First-principles data

Formula  Space group  Functional  Result
Ba2Mg4InSi3  P-4m2  r²SCAN  average atomic basin volume of barium from Bader analysis 28.5 Å3; average atomic basin volume of magnesium from Bader analysis 7.7 Å3; average atomic basin volume of indium from Bader analysis 37.0 Å3; average atomic basin volume of silicon from Bader analysis 42.7 Å3
cesium silver tantalum sulfide CsAg2TaS4  Ama2, no. 40  r2SCAN+rVV10  average atomic basin volume of cesium from Bader analysis 39.3 Å3; average atomic basin volume of silver from Bader analysis 22.2 Å3; average atomic basin volume of tantalum from Bader analysis 13.7 Å3; average atomic basin volume of sulfur from Bader analysis 31.9 Å3
barium tantalum vanadium oxide BaTaVO6  P3, no. 143  r²SCAN  average atomic basin volume of barium from Bader analysis 25.4 Å3; average atomic basin volume of tantalum from Bader analysis 9.4 Å3; average atomic basin volume of vanadium from Bader analysis 6.4 Å3; average atomic basin volume of oxygen from Bader analysis 15.3 Å3
Ag2Zn5  R-3m  r²SCAN  average atomic basin volume of silver from Bader analysis 17.2 Å3; average atomic basin volume of zinc from Bader analysis 14.2 Å3
lanthanum silver molybdenum oxide LaAgMo2O8  P-3m1, no. 164  r²SCAN  average atomic basin volume of silver from Bader analysis 19.1 Å3; average atomic basin volume of lanthanum from Bader analysis 19.9 Å3; average atomic basin volume of molybdenum from Bader analysis 11.2 Å3; average atomic basin volume of oxygen from Bader analysis 18.0 Å3
tin vanadium oxide SnVO2  C2/m, no. 12  r2SCAN+U  average atomic basin volume of tin from Bader analysis 21.1 Å3; average atomic basin volume of vanadium from Bader analysis 8.2 Å3; average atomic basin volume of oxygen from Bader analysis 12.6 Å3
Ba3BiSb  P21/c  r2SCAN+rVV10  average atomic basin volume of barium from Bader analysis 33.8 Å3; average atomic basin volume of bismuth from Bader analysis 65.1 Å3; average atomic basin volume of antimony from Bader analysis 59.2 Å3
calcium nickel iridium germanide Ca2Ni3IrGe4  P-4m2, no. 115  r²SCAN  average atomic basin volume of calcium from Bader analysis 12.8 Å3; average atomic basin volume of nickel from Bader analysis 15.0 Å3; average atomic basin volume of iridium from Bader analysis 22.4 Å3; average atomic basin volume of germanium from Bader analysis 17.7 Å3
C30H30Fe2N6O11  C2, no. 5  r2SCAN+rVV10  average atomic basin volume of nitrogen from Bader analysis 12.4 Å3; average atomic basin volume of hydrogen from Bader analysis 6.3 Å3; average atomic basin volume of iron from Bader analysis 8.2 Å3; average atomic basin volume of carbon from Bader analysis 9.7 Å3; average atomic basin volume of oxygen from Bader analysis 16.8 Å3
C8H6AgN3  P21/c, no. 14  r2SCAN+rVV10  average atomic basin volume of silver from Bader analysis 22.3 Å3; average atomic basin volume of carbon from Bader analysis 9.7 Å3; average atomic basin volume of nitrogen from Bader analysis 13.4 Å3; average atomic basin volume of hydrogen from Bader analysis 6.3 Å3
Tl2AgICl4  P2/m  r2SCAN+rVV10  average atomic basin volume of thallium from Bader analysis 29.0 Å3; average atomic basin volume of silver from Bader analysis 23.2 Å3; average atomic basin volume of iodine from Bader analysis 33.8 Å3; average atomic basin volume of chlorine from Bader analysis 26.9 Å3
intermetallic Sc4PdCu3  P4/mmm, no. 123  r²SCAN  average atomic basin volume of scandium from Bader analysis 11.4 Å3; average atomic basin volume of palladium from Bader analysis 24.9 Å3; average atomic basin volume of copper from Bader analysis 22.3 Å3
Zr3NiIr2ZnGa2  Amm2, no. 38  r²SCAN  average atomic basin volume of zirconium from Bader analysis 13.3 Å3; average atomic basin volume of nickel from Bader analysis 15.5 Å3; average atomic basin volume of iridium from Bader analysis 23.7 Å3; average atomic basin volume of zinc from Bader analysis 14.9 Å3; average atomic basin volume of gallium from Bader analysis 15.7 Å3
ordered SrBr0.5Cl1.5  Amm2, no. 38  r2SCAN+rVV10  average atomic basin volume of strontium from Bader analysis 19.2 Å3; average atomic basin volume of bromine from Bader analysis 46.0 Å3; average atomic basin volume of chlorine from Bader analysis 38.8 Å3
intermetallic MgPd3Sn  C2/c, no. 15  r²SCAN  average atomic basin volume of magnesium from Bader analysis 5.5 Å3; average atomic basin volume of palladium from Bader analysis 19.5 Å3; average atomic basin volume of tin from Bader analysis 17.4 Å3
cobalt ruthenium zinc germanide CoRuZnGe  F-43m, no. 216  r²SCAN  average atomic basin volume of cobalt from Bader analysis 11.3 Å3; average atomic basin volume of ruthenium from Bader analysis 15.9 Å3; average atomic basin volume of zinc from Bader analysis 10.2 Å3; average atomic basin volume of germanium from Bader analysis 12.8 Å3